Simulation summary

PBEsol gives PtAu3Pd3Al [C2/c, No. 15] (remark: without LO-TO splitting) a highest optical phonon frequency at Γ of 240 1/cm. HSE06+D3(BJ) predicts that C4H6Cl10Si4 [P-1, No. 2] (at 8 GPa) (remark: without LO-TO splitting) has a highest optical phonon frequency at Γ of 3166 1/cm.